We ran HSE06 on r²SCAN geometries on H-doped SnO2 (P42/mnm, 1.56% of O sites substituted, 8.6×10²⁰ cm⁻³) (periodically doped with neutral impurities, r2SCAN cell parameters from before doping, excluding SOC) (remark: not checked against measurements) and found that its band velocity relative to the undoped band's (corrected for the array's band folding, at the Fermi surface) is 0.87, its spectral weight kept by the unfolded band (at the Fermi surface) is 87 %, its share of the band on H (at the Fermi surface) is 0.6 % and its share of the band on the replaced atom before doping (at the Fermi surface) is 0.7 %.
When Ru(tmm)(CO)3 adsorbed on Ru(0001) precovered with 5.0 O per nm² (1.59 nm² cell, tmm: trimethylenemethane) is calculated with r²SCAN+rVV10//rev-vdW-DF2 (remark: the same calculation in rev-vdW-DF2 missed its lab check on clean surfaces; an adsorbed state may be short-lived), the change in adsorption energy from the clean surface (positive if weaker) is 0.91 eV.
When the N + Ba system (two neutral atoms in free space) (most stable electronic state found within the spin-unrestricted approach) is calculated with scalar-relativistic r²SCAN, the expectation value of S² (0.5 Å apart) is 0.77, the expectation value of S² (0.6 Å apart) is 0.75, the expectation value of S² (0.7 Å apart) is 0.75, the expectation value of S² (0.8 Å apart) is 0.75, the expectation value of S² (0.9 Å apart) is 0.75 and the expectation value of S² (1 Å apart) is 0.75.
When a 5-layer stack of MoS2 in AbA CaC BcB CbC BaB stacking (sites lettered from the bottom, anions in capitals) is calculated with rev-vdW-DF2 (remark: not checked against measurements), the lattice constant (fixed at the lone layer's) is 3.163 Å, the interlayer binding energy (per interface) is 22.68 meV/Å², the electrostatic potential step (vacuum above minus below) is 63.0 mV and the out-of-plane 2D polarization (positive upward) is 0.558 pC/m.
We ran ωB97M-V//ωB97X-D3(BJ) on the gas-phase dissociation MoCl4(NEtMe) → MoCl3(NEtMe) + Cl (remark: not checked against measurements) and found that its bond dissociation energy at 0 K is 2.21 eV.
We ran PBE0-D3(BJ) on gaseous GeMe3(vinyl) and found that its shortest Ge-C distance (centre to ligand) is 1.942 Å, its longest Ge-C distance (centre to ligand) is 1.952 Å, its intrinsic atomic orbital charge on the central Ge is 1.01 e and its Bader charge on the central Ge is 1.62 e.
When the gas-phase ion-pair formation e⁻ + nOctSH → CH3CH2CH2CH2CH2CH2CH2CH2S⁺ (rearranged) + H⁻ + e⁻ (parent molecule: 1-octanethiol) is calculated with PBE0-D3(BJ)//ωB97X-D3(BJ) (remark: not checked against measurements), the thermochemical threshold energy at 0 K is 9.50 eV.
When gaseous MoCl4(NCMe)2 (name: bis(acetonitrile)tetrachloromolybdenum) is calculated with PBE0-D3(BJ)//ωB97X-D3(BJ) (remark: not checked against measurements), the vertical ionization energy is 7.71 eV, the adiabatic ionization energy is 7.32 eV, the vertical electron affinity is 2.18 eV, the adiabatic electron affinity is 2.47 eV and the anion vertical detachment energy is 2.70 eV.
We ran LAK on r²SCAN geometries on an O atom (bonded to 1 In, 1 Ga and 1 Zn; 3.64 Å from the defect) at interstitial H (charge +1; as a hydroxyl; nearest metals Ga at 2.3 Å, Ga at 2.4 Å, In at 2.6 Å, Ga at 3.0 Å and Ga at 3.0 Å) in amorphous InGaZnO4 generated with a cooling rate of 3 K/ps (remark: such values missed their lab check; a learned potential made the glass) and found that its quadrupole coupling C_Q of ¹⁷O is 5.36 MHz.
We ran ωB97M-V//ωB97X-D3(BJ) on the gas-phase dissociative electron attachment e⁻ + LuF3 → LuF2⁻ + F (remark: not checked against measurements) and found that its thermochemical threshold energy at 0 K is 5.02 eV.
We ran rev-vdW-DF2 on the Mo2N(001) slab (β phase, Mo/N termination) with MoO2(HCl)NCl adsorbed (remark: some starts fell apart, so it may be short-lived) and found that its Mo-N bond length within the adsorbate is 2.07 Å and its longest Mo-O bond length within the adsorbate is 1.92 Å.
We ran B2GP-PLYP-D3(BJ)//ωB97X-D3(BJ) on the gas-phase ion-pair formation e⁻ + InMe2(OMe) → InMe2⁺ + OCH3⁻ + e⁻ (remark: not checked against measurements) and found that its thermochemical threshold energy at 0 K is 7.68 eV.
When gaseous NiHCl (name: chlorohydridonickel) is calculated with r²SCAN-D4//ωB97X-D3(BJ) (remark: the singlet is spin-contaminated, so the true gap may differ much), the electronic energy of the singlet relative to the triplet is 0.47 eV.
We ran PBE0-D3(BJ) on the gas-phase reaction MoCl5(NMe3) → MoCl5 + NMe3 (remark: this method missed its lab check) and found that its bond dissociation enthalpy at 298 K is 81.7 kJ/mol and its reaction entropy at 298 K and 1 bar is 167 J/(mol K).
When the Ir_Ga defect in hexagonal gallium nitride (M_tot = 2 μ_B at q = 0, M_tot = 3 μ_B at q = -1) is calculated with HSE06 (remark: such energies were too low in their lab check), the vertical photoionization energy (electron release from charge -1) is 1.30 eV and the vertical emission energy if radiative (hole capture at charge -1) is 1.91 eV.
When Pt in place of one Si atom in the top plane of the Si-terminated hexagonal MoSi2(10-11) surface is calculated with BEEF-vdW on rescaled rev-vdW-DF2 geometries (remark: the same calculation in rev-vdW-DF2 missed its lab check on pure metals), the substitution energy (Pt taken from solid Pt, Si returned to solid Si) is 0.39 eV and the segregation energy (from the like site 4.5 Å deep, negative if this site is favored) is -1.03 eV.
We ran ωB97M-V/SMD//B3LYP-D4 on aqueous-phase Si-C bond scission by acidic hydrolysis (H3O⁺) in the Si(CH2SiH3)2F-CH2SiH3 cluster model of SiC or SiCO (direct mechanism with no adduct intermediate, 3 additional explicit waters, etchant concentration 1 mol/L) (remark: this method missed its lab check; no saddle was found, so a constrained structure stands in for it; probably too high, as the hydronium must stay beside the bond) and found that its Gibbs energy of the second transition state relative to the separated reactants (Si-O forms, Si-C breaks and H transfer, 25 °C) is 164.6 kJ/mol.
When B-doped 4H-SiC (P6₃mc, 1.56% of Si sites substituted, 7.6×10²⁰ cm⁻³) (ordered array of neutral impurities on hexagonal (h) sites, 4 nearest-neighbor C, pure host's r2SCAN lattice, local symmetry 3m, spin-orbit coupling neglected) is calculated with HSE06 on r²SCAN geometries (remark: this method missed its lab check; another form is close in energy, and other methods may prefer it), the optical effective mass of the holes is 1.02 m_e and the unscreened plasma energy is 1.01 eV.
When a surface Ir atom (bonded to 9 Ir, and to C and Co of the adsorbate; 1.1 Å below the adsorbate-free surface's top heavy atom; one of 2 alike) beside reacted dicobalt hexacarbonyl tert-butylacetylene (split into C10H10Co2O4 (on Ir), CO (on Ir and O) and CO2 (with O from the slab, with no bond to the surface)) on Ir(111)-(2×2)-O (θ = 1/4, fcc sites) (adsorbate coverage of 0.98 per nm²) is calculated with r²SCAN ΔSCF on r²SCAN+rVV10 geometries (remark: its lab check passed, but had no case like this; other products may be lower), the core-level Ir 4f7/2 binding energy (from the Fermi level, calibrated to one measured line) is 60.66 eV, the core-level Ir 4f7/2 binding-energy shift (relative to the substrate's own line) is -0.15 eV, the initial-state part of the Ir 4f7/2 shift (relative to the substrate's own line) is -0.25 eV and the final-state (screening) part of the Ir 4f7/2 shift (relative to the substrate's own line) is 0.10 eV.
When Cu6/H-Si(111), with one H on every top Si atom (adsorption only, no surface reaction) is calculated with HSE06+D3(BJ)//r²SCAN+rVV10 (remark: the same calculation in r2SCAN+rVV10 missed its lab check; a larger cell may hold a lower, longer shape; rests on an intact structure that is metastable against reacting with the surface), the energy of the heaped or upright form less the flat-lying form is -0.11 eV.
We ran HSE06 on r²SCAN+rVV10 geometries on the Mg-for-Li substitution at a (11-20)-plane 180° domain wall in the R3c phase of LiNbO3 (on the Y wall with the defect in charge state +1 at (0.25, 0.25, 0.25) of the paraelectric parent's rhombohedral cell, one defect every 82 Å² of wall) (remark: not checked against measurements) and found that its barrier for the same area of wall without the defect is 0.219 eV.
We ran harmonic transition-state theory on r²SCAN+rVV10//rev-vdW-DF2 on the reaction CHCCHC* → CCHC* + CH* on Ni(111) (remark: the same calculation in rev-vdW-DF2 missed its lab check on barriers) and found that its log10 of the forward rate constant in s⁻¹ (200 °C) is -1.7, its log10 of the forward rate constant in s⁻¹ (300 °C) is 0.9, its log10 of the forward rate constant in s⁻¹ (400 °C) is 2.7 and its log10 of the backward rate constant in s⁻¹ (300 °C, per site at unit coverages) is 5.8.
We ran r2SCAN on an O atom (neighbours Ga at 1.86 Å (which has 3 O), Zn at 1.89 Å (4 O), In at 2.12 Å (5 O); 2.38 Å from the defect) at an O vacancy holding one H (charge -1; as H on metal; the missing O was bonded to 2 In and 1 Ga; nearest metals In at 2.0 Å, In at 2.3 Å, Ga at 2.4 Å, Ga at 3.0 Å and Zn at 3.5 Å) in amorphous In-Ga-Zn oxide (In:Ga:Zn = 3:1:2) (remark: not checked against measurements; a learned potential made the glass; metals trap two of the electrons, and in HSE06 such forms are almost never as stable as charge +1; without the cell's charged background, about 0.2 eV higher per unit of positive charge; with the core hole its sign may differ) and found that its initial-state O 1s binding-energy shift (relative to its element's mean in the defect-free film) is -0.40 eV and its initial-state O 1s binding-energy shift (relative to the same atom without the defect) is -0.90 eV.
We ran PBEsol on an atomic Se adsorbate on the (111)-oriented surface of Cu (copper) (space group Fm-3m) (unreconstructed (332) vicinal face with 11.7 Å terraces, close-packed B ledges (triangular microfacets) decorated with one selenium atom per 7.6 Å, each attached to 2 Cu of the ledge's top edge) (remark: not checked against measurements; on a coarse k-mesh; may be a saddle) and found that its energy above its best site at the step is 0.89 eV.